First-principles data

[r2SCAN+U] LiCrV(PO4)2F2 [P1, triclinic]: field gradient Vzz (Li) = -0.10 ×10²¹ V/m², field gradient's asymmetry (Li) = 0.28, quadrupole coupling size (Li) = 0.096 MHz, highest NQR line (Li) = 0.049 MHz, field gradient Vzz (Cr) = 5.04 ×10²¹ V/m², field gradient's asymmetry (Cr) = 0.10
[DFT-r2SCAN] YScP2 [P4/mmm]: mean Bader charge (Y) = 1.82 e, mean Bader charge (Sc) = 1.74 e, mean Bader charge (P) = -1.78 e
[DFT-r2SCAN] YMg2Al5 [I4/mmm, tetragonal]: mean Bader charge (Y) = 1.29 e, mean Bader charge (Mg) = 1.50 e, mean Bader charge (Al) = -0.86 e
[DFT-r2SCAN] Fe3Co [P4/nmm, tetragonal]: states at the Fermi level = 0.38 per eV per atom
[DFT-r2SCAN] Ba2TaN3 [C2/c, monoclinic]: mean electron mass = 0.91 m_e
[DFT-r2SCAN] Sc2MgS [R3m, rhombohedral]: energy of formation = -1.00 eV/atom
[DFT-r2SCAN] NbPtAuZn [P4mm]: plasma frequency = 5.41 eV, rms Fermi velocity = 6.05 ×10⁵ m/s, resistivity times mean free path = 10.8 ×10⁻¹⁶ Ω m², lowest plasma frequency = 4.04 eV, highest plasma frequency = 5.98 eV, resistivity times mean free path along best axis = 9.32 ×10⁻¹⁶ Ω m²
[DFT-r2SCAN] Pa2Pu2S7 [Cm, monoclinic]: mean Bader basin volume (Pa) = 19.0 Å³, mean Bader basin volume (Pu) = 20.0 Å³, mean Bader basin volume (S) = 23.5 Å³